DFT results

Q: What does PBEsol give for the (110) surface of beta-Sn (space group I41/amd) (8.2 Å film)?
A: The surface energy σ is 0.66 J m-2.
When Sn (I41/amd) is measured, the mean surface energy is 0.68 J/m² (solid at melting point).

Q: What does PBEsol give for NiZrSi2 (space group Pmn2_1)?
A: The mean atomic volume is 14.0 Å3/atom.

Task: estimate the HSE06 result for a (11-20)-oriented surface of ordered Hg0.5Zn0.5S0.5Se0.5 (space group P3m1) (10.1 Å film).
Answer: IP 6.05 eV

Q: What does r2SCAN+SOC give for Ge substituting for Sb in breithauptite (NiSb) (space group P63/mmc) (1 in 16) (remark: doubtful: it includes the strain energy of another functional's geometry)?
A: The energy of substitution is 0.22 eV.

Task: estimate the PBEsol result for a potassium substitutional on barium in Fe2BaPAs (space group I4mm) (1 in 5).
Answer: energy of substitution 1.47 eV

Task: estimate the PBE+D3 result for a neutral missing magnesium atom (site 1 of 2) in ordered Mg0.75Zn0.25O (space group Pmmm) (32-atom cell, from the pure elements) (remark: doubtful: it includes the strain energy of another functional's geometry).
Answer: defect formation energy 8.39 eV

Task: estimate the r2SCAN result for Ge7C (space group P-43m).
Answer: near-Fermi-level density of states (DOS, window half-width ≈ 0.4 eV) 0.089 states/eV per atom

Q: What does PBEsol give for Al4Ni3 (space group C2/m)?
A: The near-Fermi-level density of states (DOS, window half-width ≈ 0.2 eV) is 0.257 states/eV per atom.